DFT results

Formula; Case; Method; Remark; Nuclear quadrupole coupling constant C_Q of ¹⁷O [MHz]
low-density amorphous structure of InGaZnO4 at 5.24 grams per cubic centimetre; O atom (bonded to 2 In and 2 Zn at 1.92 to 2.42 Å), quenched sample no. 1, free of defects; r²SCAN with semicore states; "such values missed their lab check; a learned potential made the glass"; -3.20